Calculated properties

DFT-r2SCAN gives CsAg₂Cl₂I (P2₁/m) an average distance d_avg from Ag to the 2 nearest atoms of 2.613 Å.